Calculated properties

tetragonal Ga₄SiGeS₂ (I4̄) was studied in GAM, where its energy of mixing from Ga2GeS and Ga2SiS in the I-42d structure equals 2.910 meV/atom.
Within r²SCAN+rVV10, Pd3HgO6 (Cmmm) is found to have a volume of 11.6 Å³/atom.